Calculated properties

MgLa6Ge2S14 [No. 143] | r2SCAN | mean on site force constant (La) 114 N/m | mean on site force constant (Mg) 81 N/m | mean on site force constant (Ge) 268 N/m | mean on site force constant (S) 112 N/m
In2Ca2S5 [No. 164] | r²SCAN+rVV10 | mean on site force constant (Ca) 101 N/m | mean on site force constant (In) 156 N/m | mean on site force constant (S) 114 N/m